Relaxed structures from a DFT study of Zr on Si's site near the interface of Hf0.5Zr0.5O2/SiO2 on Si(001)

They can include metastable forms and reference structures, such as a clean host or a free molecule. Learned potentials proposed many of the starting structures, and made any amorphous part.

A periodic cell (H8Hf34O260Si243Zr33), relaxed in HSE06:
578
Lattice="10.8885 10.8885 0 -10.8885 10.8885 0 1.0861 -0.355 38.0228" pbc="T T T"
O -2.56 8.126 0.236
O -8.03 13.62 0.17
O 2.854 13.622 0.183
O -2.578 18.984 0.219
Si -1.416 9.277 0.29
Si -6.852 14.742 0.301
Si 4.022 14.756 0.316
Si -1.454 20.155 0.251
Si 1.602 1.73 0.432
Si 2.008 7.044 0.39
Si -6.777 9.398 0.447
Si 4.101 9.385 0.441
Si 1.993 17.966 0.391
Si -3.681 6.99 0.523
Si 1.597 12.624 0.457
Si -3.699 17.853 0.524
Si -1.712 3.576 0.633
Si -3.379 12.682 0.594
Si 7.5 12.688 0.582
Si -1.707 14.461 0.64
Si 0.23 19.059 1.55
Si 0.25 8.147 1.562
Si -8.057 10.949 1.638
Si 2.831 10.942 1.64
Si 3.03 5.459 1.735
Si -2.402 10.91 1.74
Si 8.472 10.905 1.717
Si -5.213 13.671 1.674
Si 5.67 13.678 1.671
Si 3.012 16.366 1.733
Si -2.577 5.39 1.815
Si -5.251 8.204 1.77
Si 5.628 8.195 1.768
Si -2.577 16.273 1.82
Si 0.102 2.762 1.865
Si 0.101 13.657 1.888
Si -1.099 6.797 3.009
Si -9.366 9.544 3.006
Si 1.53 9.534 3.014
Si -6.615 12.272 2.993
Si 4.273 12.273 2.991
Si -1.102 17.693 3.003
Si 1.559 4.158 3.079
Si -6.551 6.808 3.138
Si 4.339 6.801 3.144
Si -3.852 9.578 3.068
Si 7.03 9.576 3.059
Si 1.558 15.059 3.089
Si -1.108 1.29 3.194
Si -3.965 4.113 3.168
Si -1.105 12.185 3.216
Si -3.963 14.996 3.174
Si -2.54 2.71 4.44
Si 0.214 5.49 4.449
Si -7.982 8.199 4.392
Si -2.481 8.167 4.383
Si 2.911 8.193 4.4
Si -5.258 10.922 4.398
Si 5.63 10.922 4.395
Si -7.961 13.632 4.388
Si 2.929 13.634 4.389
Si -2.485 19.059 4.379
Si -5.248 5.472 4.544
Si 5.643 5.469 4.549
Si -10.635 10.843 4.503
Si 0.259 10.836 4.51
Si -2.541 13.601 4.453
Si 0.21 16.39 4.452
Si -1.157 4.093 5.777
Si 4.25 4.084 5.811
Si -3.833 6.839 5.81
Si 1.567 6.846 5.789
Si 7.057 6.84 5.811
Si -6.607 9.549 5.767
Si -1.152 9.498 5.806
Si 4.286 9.548 5.769
Si -9.284 12.265 5.794
Si -3.909 12.257 5.792
Si 1.607 12.264 5.795
Si 6.983 12.258 5.787
Si -1.157 14.988 5.781
Si 4.253 14.975 5.812
Si 1.568 17.743 5.788
Si -1.152 20.391 5.801
Si 0.213 2.733 7.137
Si 2.91 5.475 7.142
Si -5.229 8.196 7.14
Si 5.662 8.196 7.143
Si -2.526 10.889 7.12
Si 8.365 10.892 7.118
Si -5.255 13.621 7.147
Si 0.213 13.623 7.135
Si 5.64 13.623 7.147
Si 2.911 16.369 7.139
Si -2.496 5.451 7.168
Si 0.206 8.159 7.173
Si -7.939 10.911 7.165
Si 2.953 10.911 7.167
Si -2.497 16.343 7.171
Si 0.207 19.055 7.172
Si -1.171 1.368 8.48
Si -3.886 4.087 8.504
Si 1.561 4.118 8.494
Si -6.593 6.816 8.495
Si -1.145 6.808 8.542
Si 4.295 6.814 8.493
Si -9.317 9.537 8.505
Si 1.572 9.531 8.501
Si -3.864 9.551 8.505
Si 7.031 9.552 8.502
Si -6.576 12.27 8.529
Si -1.173 12.255 8.476
Si 4.317 12.271 8.528
Si -3.892 14.975 8.5
Si 1.561 15.011 8.489
Si -1.143 17.702 8.539
Si 2.953 2.787 9.841
Si 0.168 10.872 9.826
Si 11.058 10.876 9.834
Si 2.954 13.682 9.834
Si 0.212 5.445 9.89
Si -5.238 5.453 9.864
Si 5.647 5.45 9.864
Si -7.935 8.188 9.862
Si -2.524 8.182 9.878
Si 2.953 8.184 9.861
Si 8.369 8.184 9.88
Si -5.197 10.915 9.874
Si 5.7 10.916 9.87
Si -2.545 13.599 9.853
Si 8.352 13.603 9.861
Si 0.211 16.337 9.885
Si 1.563 1.384 11.079
Si 1.563 12.273 11.061
Si -1.198 4.091 11.204
Si -3.9 6.824 11.223
Si 1.587 6.823 11.22
Si 6.99 6.821 11.215
Si -6.533 9.537 11.206
Si 4.363 9.534 11.195
Si -1.207 14.979 11.186
Si 1.586 17.716 11.218
Si 4.316 4.107 11.272
Si -1.185 9.543 11.261
Si 9.707 9.544 11.267
Si -3.863 12.25 11.288
Si 7.03 12.252 11.288
Si 4.316 15 11.269
Si 0.18 2.66 12.442
Si -7.922 10.977 12.408
Si 2.978 10.984 12.382
Si 0.167 13.545 12.413
Si -2.545 5.478 12.576
Si 2.968 5.517 12.607
Si -5.205 8.184 12.642
Si 0.218 8.179 12.573
Si 5.689 8.18 12.633
Si -2.55 16.356 12.568
Si 2.966 16.412 12.603
Si 0.22 19.067 12.579
Si -2.56 10.851 12.697
Si 8.333 10.856 12.699
Si -5.212 13.622 12.659
Si 5.678 13.625 12.653
Si 1.538 4.05 13.718
Si -9.222 9.607 13.749
Si 1.679 9.613 13.713
Si 1.52 14.935 13.68
Si -1.155 6.831 13.939
Si -6.61 12.207 13.931
Si -1.102 12.217 13.913
Si 4.279 12.208 13.919
Si 9.79 12.215 13.929
Si -1.162 17.709 13.925
Si 4.266 6.913 14.047
Si -3.871 15.015 14.019
Si 7.014 15.022 14.013
Si -6.637 6.924 14.056
Si 7.006 9.483 14.149
Si -3.88 9.482 14.161
Si 2.613 13.417 15.038
Si 2.626 2.521 15.078
Si 0.047 5.19 15.069
Si 0.569 11.079 15.128
Si 0.045 16.07 15.051
Si 0.563 0.187 15.17
Si -2.163 2.981 15.172
Si -7.607 8.783 15.222
Si 3.285 8.772 15.182
Si -5.789 10.408 15.232
Si 5.095 10.405 15.22
Si -2.161 13.859 15.181
Si -5.03 5.768 15.314
Si 5.865 5.76 15.326
Si -2.644 7.851 15.489
Si 8.241 7.85 15.465
O 1.562 1.4 15.6
O 1.564 12.289 15.589
O -1.052 4.096 15.659
O -1.044 14.973 15.657
O -3.824 6.768 15.766
O 7.063 6.771 15.774
H 0.839 16.694 16.131
H 0.821 5.81 16.166
O 3.051 3.309 16.431
O 3.034 14.273 16.354
O 0.307 10.226 16.507
O -2.722 13.096 16.511
O 8.16 13.107 16.498
O 2.486 8.626 16.637
H -5.513 10.837 16.633
H 5.365 10.828 16.623
O 0.332 21.153 16.578
O 5.159 5.365 16.738
O 5.142 16.281 16.726
O 2.506 19.558 16.695
O -1.97 19.003 16.946
O -1.996 8.092 16.99
Si 1.284 9.345 17.473
Si 1.303 20.265 17.547
Si 2.579 14.306 17.903
O 6.478 14.431 17.943
Si 2.582 3.38 17.977
O -0.86 5.928 18.03
Si -3.01 13.598 18.021
Si 7.869 13.607 18.006
O -4.425 14.382 17.967
O -0.847 16.828 17.972
O 1.068 3.997 18.087
O 1.069 14.913 18.056
Si 5.319 15.534 18.136
Si -1.091 7.519 18.222
O 0.351 8.244 18.192
Si -5.567 15.508 18.153
Si -1.091 18.414 18.188
O 0.347 19.15 18.221
O -1.66 3.481 18.49
O 2.627 12.801 18.452
O -1.661 14.393 18.478
O 3.825 4.203 18.646
O 1.966 10.265 18.609
O -8.245 12.798 18.616
O 3.823 15.091 18.613
Si -0.387 15.412 18.626
Si -0.388 4.501 18.657
O -8.904 10.265 18.715
O 7.499 12.365 18.936
O -3.323 12.362 18.985
O 5.941 5.546 19.328
O -4.963 5.581 19.311
Si 2.053 11.66 19.412
Si -8.823 11.642 19.569
O -1.86 18.631 19.625
O -1.797 7.796 19.685
O 0.559 12.145 19.846
O 0.559 1.227 19.955
O -4.193 10.084 20.008
O 6.667 10.077 19.959
O -0.171 4.722 20.233
Si 7.529 11.432 20.24
O -0.173 15.641 20.202
Si -3.308 11.429 20.291
O -1.724 11.105 20.535
O 9.112 11.126 20.479
O 2.972 11.502 20.719
Si -4.511 5.214 20.825
Si -4.506 16.074 20.845
O -7.954 11.479 20.915
Si -0.52 1.005 21.108
O -3.063 4.574 21.1
Si -0.441 11.904 21.069
O -3.06 15.419 21.112
Si -1.66 18.875 21.22
Si -1.66 8.012 21.291
Hf -4.879 8.812 21.33
Hf 6.014 8.797 21.294
O -4.529 6.682 21.528
O 6.39 6.654 21.541
O -5.596 15.055 21.51
O 5.295 15.055 21.462
O 7.048 12.138 21.601
O -0.469 19.818 21.572
O 3.234 5.735 21.716
O -3.791 12.117 21.66
O 3.297 16.683 21.698
Zr -1.173 4.453 21.845
O 4.168 8.208 21.781
O -0.528 8.977 21.765
Zr -1.16 15.345 21.82
O -0.867 2.398 21.928
O -6.729 8.27 21.944
O -0.81 13.282 21.906
O 7.889 8.56 22.029
O -1.544 6.592 22.116
O -3.03 8.571 22.069
O 2.838 14.08 22.108
O -1.528 17.473 22.09
O 2.861 3.147 22.247
O 1.61 7.749 22.203
Si 3.897 15.274 22.204
O 1.571 18.573 22.205
Si 3.898 4.369 22.267
O 0.324 11.204 22.324
Si 3.072 7.194 22.381
O 10.975 11.142 22.413
Si 3.045 18.094 22.425
O 5.444 10.248 22.556
O -5.45 10.275 22.616
Hf 3.112 11.985 22.608
Hf -7.744 11.934 22.832
O 0.387 4.783 23.178
Zr 0.792 9.269 23.196
O 0.415 15.659 23.16
Zr 0.694 20.105 23.155
O -8.308 9.966 23.332
O 2.712 10.069 23.331
Zr -3.301 6.647 23.377
Zr -3.279 17.547 23.359
Hf 6.569 11.769 23.492
Hf -4.288 11.757 23.551
O 4.786 12.739 23.558
O -5.978 12.834 23.601
O 1.562 1.798 23.757
O 1.677 12.728 23.771
O 3.864 4.592 23.922
O -4.424 5.023 23.868
O 3.858 15.461 23.867
O -2.003 15.738 23.945
O -4.386 15.949 23.931
Hf -0.483 1.524 24.013
O -2.035 4.892 23.983
O 3.419 7.201 24.026
Hf -0.382 12.453 23.97
O -2.425 12.835 24.044
O 8.392 12.894 24.024
O -5.002 7.622 24.101
O 5.92 7.634 24.102
O 3.371 18.091 24.09
Hf 1.837 3.813 24.217
Zr -6.429 9.208 24.17
Zr 4.514 9.249 24.2
Hf 1.871 14.731 24.21
Zr -0.45 6.052 24.743
Zr -0.418 16.9 24.726
O 0.586 18.722 24.708
O -2.146 7.464 24.824
O 0.611 7.879 24.756
O 6.479 10.163 24.779
O 10.517 10.605 24.839
O -0.128 10.67 24.801
O -4.616 10.175 24.93
O -2.123 18.283 24.851
Hf 5.038 5.969 25.042
Hf 5.041 16.819 25.041
O -7.162 11.245 25.098
Zr -3.34 14.494 25.062
Zr 7.506 14.525 25.074
O 0.103 3.045 25.311
O 4.041 11.062 25.345
O 0.147 13.925 25.31
O 1.422 16.383 25.448
O 1.38 5.47 25.458
O -4.294 12.602 25.549
O 6.527 12.601 25.51
Zr -6.33 13.123 25.765
Zr 4.498 13.127 25.764
O 2.701 2.991 25.937
O 3.611 8.68 25.984
O 2.69 13.947 25.955
O 5.577 14.922 25.994
O -5.254 14.96 26.015
Hf 2.126 7.29 26.105
O -7.199 8.798 26.064
Hf 2.159 18.214 26.072
O -4.162 6.308 26.364
O 6.649 6.438 26.511
O -1.051 6.027 26.638
O 3.731 6.01 26.552
O -2.139 9.764 26.564
O -1.005 16.852 26.64
O 3.779 16.953 26.569
Zr 6.756 10.766 26.705
Hf -2.524 7.591 26.84
O 8.457 9.602 26.81
Zr -3.922 10.644 26.764
O 1.402 0.742 26.918
Hf 8.444 7.434 26.872
Hf -0.194 10.444 26.867
Hf 10.44 10.381 26.884
Zr -7.876 10.505 26.94
O 1.246 20.013 26.928
O -2.9 3.782 26.96
O 1.65 11.628 27.018
O -2.872 14.65 26.952
O 1.404 9.113 27.088
Zr 3.275 10.372 27.099
O 9.886 12.311 27.121
Hf 0.904 2.677 27.208
O -0.852 12.332 27.166
Hf 1.007 13.555 27.239
O -6.214 11.84 27.391
O 5.445 9.527 27.491
O 4.629 12.122 27.511
O -4.278 8.865 27.632
Zr -4.367 4.992 27.963
Zr -4.372 15.809 27.96
O 1.852 6.782 28.128
O -0.861 7.922 28.116
O 1.918 17.769 28.084
O -0.841 18.74 28.14
O -0.494 3.911 28.25
O -3.598 12.037 28.208
O 7.239 12.113 28.17
O -0.459 14.779 28.276
O 2.25 3.661 28.386
O 2.241 14.7 28.409
Zr 3.33 5.362 28.523
Hf -1.982 13.392 28.455
Hf 8.847 13.399 28.453
O -5.962 14.57 28.521
O -2.801 6.199 28.595
O 4.906 14.778 28.605
Zr 3.431 16.387 28.593
O -2.744 16.927 28.602
Hf -0.872 5.864 28.808
O 5.115 6.421 28.877
O -5.651 6.533 28.897
O -8.068 9.703 28.908
Hf -0.803 16.705 28.864
O -0.193 10.324 28.951
O 10.593 10.293 28.955
Zr 0.895 19.398 29.044
Zr 0.856 8.487 29.111
O 3.173 9.529 29.125
Hf 5.305 8.416 29.174
Zr -5.285 12.745 29.26
Zr 5.606 12.842 29.298
O 0.879 1.846 29.453
Hf -5.088 8.425 29.466
O 0.923 12.772 29.484
O -3.585 14.337 29.469
O 7.301 14.406 29.469
O 7.159 8.405 29.609
O -5.49 10.528 29.719
O 5.519 10.852 29.96
O -7.158 12.396 29.97
O 3.689 12.505 30.019
O 0.187 6.932 30.225
O 0.332 17.795 30.201
Hf 2.328 2.932 30.32
O -1.635 12.771 30.343
O 9.214 12.762 30.33
Hf 2.328 13.935 30.301
O 2.876 5.046 30.419
O -3.495 8.238 30.474
O 2.891 16.046 30.468
Hf -7.321 10.379 30.594
Zr 0.024 11.381 30.688
Zr 10.853 11.383 30.656
O -1.298 4.675 30.847
Hf 3.788 10.556 30.763
O -1.326 15.579 30.848
O 1.004 20.289 30.947
O -6.441 8.542 31
O 0.896 9.365 30.991
O 4.811 8.66 31.137
O -5.034 13.393 31.329
O 5.849 13.509 31.37
Zr -2.976 14.159 31.474
Zr 7.919 14.248 31.479
Zr 7.441 8.518 31.577
O 1.97 0.9 31.687
O 1.071 3.693 31.775
O 1.949 11.722 31.752
O 1.047 14.633 31.778
O -1.652 18.857 31.831
Si -3.147 8.467 32.03
O 3.515 3.37 32.149
Si -0.271 4.533 32.081
Si -0.315 15.44 32.093
O -3.781 5.055 32.167
O 7.386 10.307 32.241
O 3.479 14.32 32.181
O -3.839 15.87 32.161
Hf 0.301 18.794 32.178
O 2.492 7.234 32.265
O -1.683 7.921 32.297
Hf 0.303 7.881 32.255
O -3.388 10.023 32.367
O -0.978 11.056 32.406
O 9.884 11.099 32.395
O 2.422 18.143 32.355
Zr 2.574 5.203 32.559
Si -6.046 13.487 32.604
Si 4.812 13.544 32.614
Zr 2.507 16.123 32.573
O 0.391 5.857 32.706
O -3.054 12.652 32.73
O 0.319 16.767 32.738
O -7.698 9.873 32.785
O 7.883 12.82 32.803
O -4.342 7.682 32.89
O 3.26 9.844 32.851
O 4.242 12.03 32.92
O 6.335 7.535 33.008
Si -2.46 11.187 33.023
Si 8.401 11.312 32.999
O -6.614 12.014 32.999
O 4.657 5.846 33.073
Hf 4.126 7.948 33.093
Hf -6.813 8.008 33.058
Si -8.137 11.401 33.081
Si 2.738 11.355 33.136
O 4.773 16.917 33.081
O -1.068 3.681 33.227
Si -4.473 6.034 33.213
O -1.111 14.533 33.206
Si 6.307 5.883 33.257
O -5.442 14.203 33.943
O 0.347 8.725 34.049
O 5.399 14.235 33.965
O 0.159 19.617 33.977
O 1.926 0.82 34.398
O 2.389 5.237 34.516
O 1.941 11.665 34.464
O 2.445 16.162 34.523
O -3.665 5.888 34.618
O -2.639 10.977 34.637
O 8.217 11.028 34.605
O -3.729 16.622 34.642
Si -0.875 3.484 34.87
O 3.44 7.612 34.928
Si -0.895 14.34 34.856
O 3.401 18.586 34.914
O 0.642 2.912 35.22
O 0.63 13.783 35.196
O -1.691 18.323 35.319
O 3.498 2.551 35.435
O -1.6 7.496 35.359
O -2.077 13.391 35.365
O 8.829 13.428 35.394
O -1.262 15.792 35.449
Si -0.211 19.035 35.423
Si 1.968 1.97 35.549
O -1.237 4.944 35.452
Si -0.108 8.168 35.483
O 3.482 13.439 35.453
Si -5.767 13.691 35.475
Si 5.102 13.723 35.493
Si 2.428 17.426 35.532
Si -2.381 6.099 35.599
Si 2.447 6.471 35.552
O -4.679 12.473 35.625
O 6.208 12.522 35.639
Si 1.958 12.854 35.576
Si -2.441 16.915 35.599
Si -3.07 12.141 35.668
Si 7.817 12.182 35.66
O 0.908 17.926 35.776
O 0.961 7.027 35.878
O -0.073 9.254 36.721
O -5.444 14.694 36.721
O 5.414 14.729 36.738
O -0.156 20.112 36.671
O 1.895 1.255 37.002
O 2.885 5.894 37.008
O 1.868 12.167 37.037
O 2.831 16.857 36.998
O -3.029 6.048 37.086
O -3.058 16.887 37.098
O -2.731 11.684 37.169
O 8.152 11.693 37.154
H -0.137 3.649 37.333
H -5.044 9.614 37.259
H 5.835 9.602 37.254
H -0.131 14.527 37.336
O -6.775 7.913 37.999
O 4.103 7.9 37.991
